{"compound": "Zn6NiIrBa2", "space_group": "#166", "system": "+2% strain along [1-100], no Poisson relaxation", "method": "r2SCAN meta-GGA", "avg. NN distance r_NN [angstrom]": 2.578, "min. Ni–1NN distance [angstrom]": 2.359, "longest center-to-vertex distance in the Ni coordination polyhedron [angstrom]": 2.384}
{"compound": "wolframite-type MoNiO4", "space_group": "#13", "system": "uud state", "method": "DFT (PBEsol)", "avg. NN distance r_NN [angstrom]": 1.867}
{"compound": "Hg2Mg3Se5", "space_group": "#160", "system": "in the unit cell of Cd3Hg2Se5", "method": "r2SCAN meta-GGA", "avg. NN distance r_NN [angstrom]": 2.652, "mean distance between the magnesium site and the 4 closest atoms [angstrom]": 2.642}
{"compound": "Na2Cd2GeSn", "space_group": "#187", "system": "in the unit cell of Na2Zn2GeSn", "method": "r2SCAN meta-GGA", "avg. NN distance r_NN [angstrom]": 2.792, "mean distance between the cadmium site and the 3 closest atoms [angstrom]": 2.627}
{"compound": "A-type La2O3", "system": "sheared by +2.4% between the [0001] and [1-100] axes", "method": "HSE06 hybrid DFT", "avg. NN distance r_NN [angstrom]": 2.424, "min. La–1NN distance [angstrom]": 2.355, "longest center-to-vertex distance in the La coordination polyhedron [angstrom]": 2.770}
{"compound": "Na2MnS2", "space_group": "Ibam", "system": "on the lattice of Na2CoS2", "method": "DFT (PBEsol)", "avg. NN distance r_NN [angstrom]": 2.490, "mean distance between the manganese site and the 4 closest atoms [angstrom]": 2.345}
{"compound": "NiCaF6", "space_group": "#148", "system": "biaxially strained by +3.6% in the (11-20) plane, cell otherwise fixed", "method": "HSE06 hybrid DFT", "avg. NN distance r_NN [angstrom]": 1.836, "min. Ca–1NN distance [angstrom]": 2.285, "longest center-to-vertex distance in the Ca coordination polyhedron [angstrom]": 2.323}
{"compound": "FeMoV", "space_group": "#129", "system": "in the unit cell of VCrFe", "method": "DFT (PBEsol)", "avg. NN distance r_NN [angstrom]": 2.424, "mean distance between the molybdenum site and the 8 closest atoms [angstrom]": 2.550}
{"compound": "Zn4ScZr", "space_group": "#186", "system": "in the unit cell of ScAgZn4", "method": "r2SCAN meta-GGA", "avg. NN distance r_NN [angstrom]": 2.656, "mean distance between the zirconium site and the 16 closest atoms [angstrom]": 3.028}
{"compound": "SnGeSeTe", "space_group": "#6", "system": "biaxially strained by +3% in the (001) plane, cell otherwise fixed", "method": "r2SCAN+rVV10", "avg. NN distance r_NN [angstrom]": 2.710, "min. Ge–1NN distance [angstrom]": 2.522, "longest center-to-vertex distance in the Ge coordination polyhedron [angstrom]": 2.793}
{"compound": "Mg8SSe7", "space_group": "#156", "system": "biaxially strained by -4.5% in the (0001) plane, cell otherwise fixed", "method": "HSE06 hybrid DFT", "avg. NN distance r_NN [angstrom]": 2.470, "min. Mg–1NN distance [angstrom]": 2.389, "longest center-to-vertex distance in the Mg coordination polyhedron [angstrom]": 2.509}
{"compound": "GaY3Se4S2", "space_group": "#1", "system": "biaxially strained by +3.6% in the (001) plane, cell otherwise fixed", "method": "r2SCAN meta-GGA", "avg. NN distance r_NN [angstrom]": 2.590, "min. Ga–1NN distance [angstrom]": 2.315, "longest center-to-vertex distance in the Ga coordination polyhedron [angstrom]": 2.448}
{"compound": "Re2TiS4Se2", "space_group": "#156", "system": "in the unit cell of NbRe2S4Se2", "method": "r2SCAN+D3(BJ)", "avg. NN distance r_NN [angstrom]": 2.439, "mean distance between the titanium site and the 6 closest atoms [angstrom]": 2.526}
{"compound": "LuY3C3", "space_group": "#9", "system": "in the unit cell of LuSc3C3", "method": "r2SCAN meta-GGA", "avg. NN distance r_NN [angstrom]": 2.319, "mean distance between the yttrium site and the 3 closest atoms [angstrom]": 2.356}
{"compound": "Ru3Ir4Co", "space_group": "Amm2", "system": "+3% uniaxial strain along [100], other dimensions held", "method": "r2SCAN meta-GGA", "avg. NN distance r_NN [angstrom]": 2.646, "min. Co–1NN distance [angstrom]": 2.662, "longest center-to-vertex distance in the Co coordination polyhedron [angstrom]": 2.696}
{"compound": "AgYSrSe3", "space_group": "#63", "system": "biaxially strained by +1.5% in the (100) plane, cell otherwise fixed", "method": "r2SCAN meta-GGA", "avg. NN distance r_NN [angstrom]": 2.756, "min. Y–1NN distance [angstrom]": 2.917, "longest center-to-vertex distance in the Y coordination polyhedron [angstrom]": 2.991}